| crystal | symmetry | system | functional | remark | result |
|---|---|---|---|---|---|
| RuOS | Pmn2_1 | - | SevenNet-l3i5 (machine-learned potential) | - | mean atomic volume 13.2 Å3/atom |
| GeBi2SeTe3 | - | nanosheet | HSE | doubtful | valence band maximum below the vacuum level 5.29 eV |
| Sr2HfZrO6 | I4/m | - | HSE | - | calculated band-gap energy 5.36 eV |
| Mg2HgSeTe2 | I-4m2 | - | GGA-PBEsol | - | frequency of the lowest Γ-point optical mode (negative values denote imaginary frequencies) 28.61 1/cm |